Computed values

With r2SCAN meta-GGA, we obtain for NaLiTi2S4 (space group P2/m) (1 + 1 superlattice) an average bond length from Na to its 6 closest atoms of 2.728 Å and an average bond length from Li to its 6 closest atoms of 2.695 Å.